Simulation summary

Formula  Space group  System  Theory  Remark  Result
Sr4Fe4O11  Cmmm, #65  S dopant on an O site (site 1 of 3), 1 out of 22  HSEsol  not the ground state  DOS near E_F (about ±0.4 eV) 0.001 states/eV per atom; total magnetization of the cell 34 μ_B; largest local magnetic moment (spin contribution) 4.093 μ_B
Zn2Cr3GaSe8  R-3m, #166  neutral vacancy on the Se sublattice (next to 2 Cr, 1 Ga and 1 Zn), simulation box of 28 atoms  r²SCAN  not the ground state; doubtful: the moment doesn't fit the electron count, so bands are partly filled on this k-mesh  total magnetization of the cell 19.78 μ_B; largest local magnetic moment (spin contribution) 3.443 μ_B
La4GaSn3  Pmm2, #25  Si dopant on a Ga site, 1 out of 4  LDA  doubtful: it includes the strain energy of another functional's geometry  substitution energy -0.1 eV
Ga3AlB4N8  P3m1, #156  Si dopant on a B site (site 2 of 4), doped with 8.33% silicon  vdW-DF-cx  doubtful  total magnetization of the cell 0.003 μ_B; largest local magnetic moment (spin contribution) 0.000 μ_B
Ba6Au3AsP2  Immm, #71  -  r²SCAN  -  avg. distance from As to its 8 NNs 3.454 Å
V3W3Mo2  Immm, #71  (010) face, 4.4-Å-thick slab  r²SCAN  -  surface energy 3.2 J/m2
VBr2I  Cmcm, #63  S dopant on a Br site, 1 out of 16  HISS  -  total magnetization of the cell 15 μ_B; largest local magnetic moment (spin contribution) 1.940 μ_B
MnRh5In4  P4/mmm, #123  (110) face, 8.9-Å-thick slab  optB88-vdW  doubtful: it includes the strain energy of another functional's geometry  surface energy 1.3 J/m2
Fe3Al2B2  Cmmm, #65  (110) face, 8.5-Å-thick slab  r²SCAN  doubtful: it includes the strain energy of another functional's geometry  surface energy 2.7 J/m2
MgSc2In  Pmmm, #47  (110) face, 10.3-Å-thick slab  HSE06  -  calculated energy band gap 0.0 eV
Ga6PAs2Sb3  P1, #1  Sn dopant on a Sb site (site 3 of 3), 1 out of 6  HSE06  -  calculated electronic gap between occupied and empty levels 0.000 eV
WRhPt  Imm2, #44  (110) face, 8.9-Å-thick slab  BLYP  -  DOS near E_F (about ±0.2 eV) 0.896 states/eV per atom
TiCoAl2  -  (11-20)-cut slab, ca. 8 Å thick, in the ordered crystal's own setting, outermost Al sites occupied by Cu  r²SCAN  doubtful: the run may have ended in a false, metastable or unconverged electronic or spin state  net spin moment 0.5 μB per atom
BaRhPd2Ga4  R-3m  (11-20) surface, 10.6 Å film  MACE-MPA-0 (machine-learned potential)  -  surface energy 0.8 J/m2
CrPt3  I4/mmm, #139  Co dopant on a Pt site (site 1 of 2), 1 out of 24  GGA-PBEsol  -  DOS near E_F (about ±0.4 eV) 1.078 states/eV per atom; degree of spin polarisation around E_F -5.91 %; total magnetization of the cell 2.944 μ_B; largest local magnetic moment (spin contribution) 2.532 μ_B
LiSrCrF6  P312  neutral F interstitial, 27-atom cell  r²SCAN  -  greatest distance moved by any host atom 0.782 Å
Ni2As  Fm-3m, #225  -  SOGGA  -  volume per atom 13 Å3/atom
TaFeRhZn  F-43m, #216  -  MACE-MPA-0 (machine-learned potential)  -  polycrystalline longitudinal elastic wave velocity v_l 5.100 km s⁻¹; S-wave velocity of the polycrystalline material 2.352 km s⁻¹; Debye characteristic temperature from elastic data 327.0 K
tolbachite (CuCl2)  -  two-dimensional crystal, 2-layer slab  rev-vdW-DF2  -  net spin moment 0.3 μB per atom
Mg3RuZn8  P3m1, #156  neutral vacancy on the Zn sublattice (site 1 of 4), relative to the pure elements, supercell of 36 atoms  vdW-DF-cx  doubtful: it includes the strain energy of another functional's geometry  formation energy E_f 1.2 eV
CaNi3Sb2  C2/m, #12  -  TASK  -  DOS near E_F (about ±0.4 eV) 0.665 states/eV per atom
Ta5Mo3  C2/m, #12  Ti dopant on a Ta site (site 3 of 3), 1 out of 15  r2SCAN+SOC  doubtful: it includes the strain energy of another functional's geometry  substitution energy 0.2 eV
MgLaPd2Ge2  P-3m1, #164  (10-10) face, 7.5-Å-thick slab  HSE06  doubtful: it includes the strain energy of another functional's geometry  surface energy 1.4 J/m2
PdAgSn4  P4/mmm, #123  -  r²SCAN  -  DOS near E_F (about ±0.2 eV) 0.371 states/eV per atom